{"compound": "P6_3/mmc TiSe(10-10) deposited on I4_1/amd HfSiO4(101)", "method": "r2SCAN+rVV10", "shortest interfacial contact distance [Å]": 2.77, "interfacial dipole [eV]": -0.316}
{"compound": "I4/mmm MoSi2(001) deposited on I-42m Cu2ZnSiTe4(001)", "method": "r2SCAN+rVV10", "shortest interfacial contact distance [Å]": 2.24, "interfacial dipole [eV]": 0.413}
{"compound": "Pnnm CuSe2(001) deposited on I4_1/amd YVO4(110)", "method": "r2SCAN+rVV10", "shortest interfacial contact distance [Å]": 1.98, "interfacial dipole [eV]": -0.0290}
{"compound": "Im-3m Nb(110) deposited on P31c Si3N4(10-10), coincidence cell 2", "method": "r2SCAN+rVV10", "shortest interfacial contact distance [Å]": 2.10, "interfacial dipole [eV]": -1.43}
{"compound": "P-3m1 Zr5Te6(11-20) deposited on R-3m GeSb2Te4(0001)", "method": "r2SCAN+rVV10", "shortest interfacial contact distance [Å]": 2.86, "interfacial dipole [eV]": -0.353}
{"compound": "P-4m2 AlInAs2(100) [zincblende (110)] deposited on P3_121 GeO2(10-11)", "method": "r2SCAN+rVV10", "shortest interfacial contact distance [Å]": 1.74}
{"compound": "Pnma PtGe(101) deposited on P2_1/c ZnAs2(100)", "method": "r2SCAN+rVV10", "shortest interfacial contact distance [Å]": 2.44, "interfacial dipole [eV]": 0.711}
{"compound": "R-3m PtCoO2(01-12) on F-43m SiGe(110)", "method": "r2SCAN+rVV10", "shortest interfacial contact distance [Å]": 1.73, "interfacial dipole [eV]": 0.363}
{"compound": "P6_3/mmc MnSb(10-10) deposited on Ia-3 La2O3(110)", "method": "r2SCAN+rVV10", "shortest interfacial contact distance [Å]": 1.92, "interfacial dipole [eV]": 2.78}
{"compound": "P-1 Ca2V2O7(101) on Ia-3 In2O3(100)", "method": "r2SCAN+rVV10", "shortest interfacial contact distance [Å]": 1.75}
{"compound": "Pm-3m SrHg(100) deposited on I4/mmm Sr4As2O(001)", "method": "r2SCAN+rVV10", "shortest interfacial contact distance [Å]": 2.78, "interfacial dipole [eV]": 1.24}
{"compound": "Fm-3m ScS(100) deposited on F-43m AlAs(100)", "method": "r2SCAN+rVV10", "shortest interfacial contact distance [Å]": 2.65, "interfacial dipole [eV]": -1.68}
{"compound": "R-3m RbHoO2(10-14) on Fd-3m Si(111)", "method": "r2SCAN+rVV10", "shortest interfacial contact distance [Å]": 1.72}
{"compound": "I4/mmm MoSi2(101) on F-43m InAs(110)", "method": "r2SCAN+rVV10", "shortest interfacial contact distance [Å]": 2.33, "interfacial dipole [eV]": 0.995}
{"compound": "Pm-3m CoAl(111) deposited on I-42m Ag2BaGeS4(100)", "method": "r2SCAN+rVV10", "shortest interfacial contact distance [Å]": 2.15, "interfacial dipole [eV]": -0.614}
{"compound": "P6/mmm YGa2(10-11) deposited on P4_12_12 MgAs4(100), coincidence cell 2", "method": "r2SCAN+rVV10", "shortest interfacial contact distance [Å]": 2.40, "interfacial dipole [eV]": -0.0944}
{"compound": "Fm-3m ZrN(100) deposited on P6_3mc CdSe(11-20)", "method": "r2SCAN+rVV10", "shortest interfacial contact distance [Å]": 2.80, "interfacial dipole [eV]": -2.31}
{"compound": "Cmc21 Ge2ON2(100) on P41212 SiO2(101), fit 2", "method": "r2SCAN+rVV10", "shortest interfacial contact distance [Å]": 1.61}
{"compound": "P6/mmm NdGa2(0001) deposited on P6_3mc CdSe(10-10)", "method": "r2SCAN+rVV10", "shortest interfacial contact distance [Å]": 2.96, "interfacial dipole [eV]": -0.793}
{"compound": "P-3m1 PtSe2(0001) deposited on Fm-3m MgSe(100)", "method": "r2SCAN+rVV10", "shortest interfacial contact distance [Å]": 3.16, "interfacial dipole [eV]": 0.299}
{"compound": "F-43m NiMnSb(110) on I-42d CuAlSe2(101)", "method": "r2SCAN+rVV10", "shortest interfacial contact distance [Å]": 2.34, "interfacial dipole [eV]": -0.203}
{"compound": "Fm-3m NbC(100) deposited on Pm-3m LaAlO3(110)", "method": "r2SCAN+rVV10", "shortest interfacial contact distance [Å]": 2.12, "interfacial dipole [eV]": 0.324}
{"compound": "P4/mmm FeNi(100) on I-42d AgInSe2(110)", "method": "r2SCAN+rVV10", "shortest interfacial contact distance [Å]": 2.36, "interfacial dipole [eV]": -0.260}
{"compound": "Fm-3m ThSe(100) on Pnma SnS(100)", "method": "r2SCAN+rVV10", "shortest interfacial contact distance [Å]": 3.06, "interfacial dipole [eV]": -0.669}